Computed values

OH on S's site in free-standing monolayer SnS (puckered) / rev-vdW-DF2 (remark: an unsure charge correction; such values missed their lab check) / (1-/2-) charge transition level above the VBM 2.31 eV / (1-/2-) charge transition level below the CBM -0.81 eV / position of the -1/-2 defect transition level relative to E_vac -2.48 eV
amorphous 5:1:3 indium-gallium-zinc oxide, In atom (bonded to 5 O; 2.48 Å from the defect) at interstitial H (charge -1; as a hydroxyl; nearest metals Zn at 2.3 Å, Zn at 2.4 Å, In at 2.5 Å, Zn at 2.7 Å and Ga at 2.8 Å) / HSE06 on r2SCAN geometries (remark: such values missed their lab check, which had only other elements; a learned potential made the glass; the structure isn't a minimum in HSE06; it may ionize in a larger cell; metals trap two of the electrons, and in HSE06 such forms are almost never as stable as charge +1; includes a lasting rearrangement of the glass) / ¹¹⁵In C_Q -224 MHz